Calculations on B2 Fe1 Re1 [Amm2] with PBEsol+SOC yield a theoretical Eg of 0.00 eV.
With r2SCAN, we obtain for Au1 Ba1 Ga2 In1 [Imm2] (on the lattice of BaZnInGa2) a theoretical Eg of 0.00 eV.